Crystal & Space group & Functional & ε$_{1}$ at 633 nm & Imaginary dielectric function ε$_{2}$(633 nm) \\
\hline
Al$_{2}$Au$_{4}$Ca & I4/mmm & r2SCAN & -14 & 20 \\
Ca3Pd2Zn2P4 & P-3m1 & r2SCAN & 9.2 & 8.6 \\
PtLaGeSi$_{2}$ & I4mm & r2SCAN & 7.6 & 24 \\
Al$_{2}$Ir$_{3}$Zr & P4/mmm & r2SCAN & 11 & 14 \\
In$_{2}$Mg$_{15}$Sr$_{2}$ & R$\bar{3}$m & r2SCAN & -27 & 21 \\
Zn$_{3}$Au$_{2}$Ca & P6/mmm & r2SCAN & -19 & 9.5 \\
Bi$_{3}$Pt$_{2}$Ca$_{3}$ & Cmcm & r2SCAN+rVV10 & 3.6 & 16 \\
YLa$_{3}$Sb$_{2}$ & Immm & r2SCAN+rVV10 & 2.7 & 11 \\
Bi$_{2}$La$_{3}$Te & Immm & r2SCAN+rVV10 & 10 & 8.6 \\
InVTi$_{2}$ & P4/mmm & r2SCAN & 13 & 19 \\
ZnAu$_{7}$Ba$_{2}$ & P$\bar{4}$m2 & r2SCAN & -6.2 & 14 \\
MgHf2TiN4 & Imma & r2SCAN & -1.3 & 2.5 \\
SnAuV$_{6}$ & Pm$\bar{3}$ & r2SCAN & 4.7 & 27 \\
Al$_{4}$Ag$_{6}$Ba & P$\bar{6}$m2 & r2SCAN & -12 & 13 \\
Sr3Au4Al7 & C2/m & r2SCAN & -8.7 & 20 \\
Ga$_{3}$Zn$_{4}$Sr$_{2}$Ge & P$\bar{4}$m2 & r2SCAN & -1.3 & 13 \\
RhCoCaSi$_{2}$ & I$\bar{4}$m2 & r2SCAN & 0.19 & 13 \\
NbWRh6 & P-6m2 & r2SCAN & 18 & 43 \\
AuTi5N4 & R-3m & r2SCAN & -9.8 & 10 \\
Ir$_{9}$Sc$_{2}$Sr & R$\bar{3}$m & r2SCAN & -8.2 & 31 \\
ScTiFe2 & P4/mmm & r2SCAN & 0.45 & 18 \\
Pd$_{3}$NiCa$_{2}$Sb$_{4}$ & P$\bar{4}$m2 & r2SCAN & -4.4 & 7.8 \\
Al$_{2}$Zn$_{2}$Cu$_{7}$ & Imm2 & r2SCAN & -11 & 16 \\
TiCu$_{2}$AgS$_{4}$ & I$\bar{4}$2m & r2SCAN & 11 & 7.0 \\